one S atom on freestanding h-BN monolayer with a 4-atom nanopore (one N and its 3 nearest neighbours missing) (at its deepest site) was studied in r²SCAN+rVV10 (remark: bonds of the sheet break open), where its distance from the sheet's mid-plane equals 0.03 Å, its Bader charge of S equals 1.39 e, its magnetic moment in the PAW sphere of S equals 0.33 μB, its shortest distance from the guest S to the sheet's N equals 1.63 Å, its largest displacement of an atom of the sheet equals 0.50 Å and its net spin moment equals 4 μB.

Within r²SCAN+rVV10, single Nb atom on free-standing ML 1T-PtSe2 with a top-bottom Se vacancy pair at the shortest possible separation (at the transition state for passing through) is found to have a distance from the sheet's mid-plane of 0.07 Å, a Bader charge of Nb of 1.53 e, a Hirshfeld moment of Nb of 0.55 μB, a net spin moment of 1 μB, a shortest Nb-Pt distance of 2.38 Å and a shortest Nb-Se distance of 2.64 Å.

Within r²SCAN+rVV10, single Cl atom on free-standing graphene, V6 vacancy (one missing hexagon) (where it lands) is found to have a distance from the sheet's mid-plane of 0.01 Å, a Bader charge of Cl of -0.09 e, a magnetic moment in the PAW sphere of Cl of 0.01 μB, a shortest distance from the guest Cl to the sheet's C of 1.73 Å, a largest displacement of an atom of the sheet of 0.05 Å and a net spin moment of 1 μB.

one Si atom on freestanding h-BN monolayer with a 4-atom nanopore (one B and its 3 nearest neighbours missing) (where it lands) was studied in r²SCAN+rVV10 (remark: bonds of the sheet break open), where its distance from the sheet's mid-plane equals 1.56 Å, its Bader charge of Si equals 0.99 e, its magnetic moment in the PAW sphere of Si equals 0.00 μB, its shortest distance from the guest Si to the sheet's B equals 1.99 Å, its largest displacement of an atom of the sheet equals 0.62 Å and its net spin moment equals 0.00 μB.

one N atom on free-standing monolayer h-BN, single B vacancy with 3 rim atoms replaced by O (at the transition state for passing through) was studied in r²SCAN+rVV10 (remark: the highest hop lies on one face, not in the crossing; the top is a crossing of two spin states, not a saddle; changing places with one of the sheet's atoms may be far easier), where its distance from the sheet's mid-plane equals 1.80 Å, its Bader charge of N equals -0.44 e, its magnetic moment in the PAW sphere of N equals 0.91 μB, its shortest distance from the guest N to the sheet's B equals 1.67 Å, its largest displacement of an atom of the sheet equals 0.35 Å and its deformation energy of the sheet equals 0.56 eV.

one Si atom on free-standing graphene with a divacancy rebuilt as three pentagons and three heptagons (where it lands) was studied in r²SCAN+rVV10, where its distance from the sheet's mid-plane equals 1.74 Å, its Bader charge of Si equals 1.16 e, its magnetic moment in the PAW sphere of Si equals 0.00 μB, its shortest distance from the guest Si to the sheet's C equals 1.96 Å, its largest displacement of an atom of the sheet equals 0.33 Å and its net spin moment equals 0.00 μB.

Within r²SCAN+rVV10, one P atom on a free-standing trigonal-prismatic (1H) WSe2 monolayer with one missing Se in each face at the closest possible spacing (where it lands) is found to have a distance from the sheet's mid-plane of 1.46 Å, a Bader charge of P of -0.63 e, a magnetic moment in the PAW sphere of P of 0.18 μB, a shortest distance from the guest P to the sheet's W of 2.34 Å, a largest displacement of an atom of the sheet of 0.27 Å and a net spin moment of 1 μB.

Sb single atom on defective free-standing 1H-MoTe2 monolayer with one missing Mo atom (where it lands) was studied in r²SCAN+rVV10 (remark: this method missed its lab check), where its distance from the sheet's mid-plane equals 2.88 Å.